First-principles data

## barium magnesium gold silicide (Ba2MgAu4Si3) in P-4m2, No. 115
r²SCAN results
atomic volume: 22 A^3/atom

## Cs2U4Nb4O23 in Cm
r²SCAN results
NN U–O separation: 1.80 Å
NN Nb–O separation: 1.85 Å
NN Cs–O separation: 3.18 Å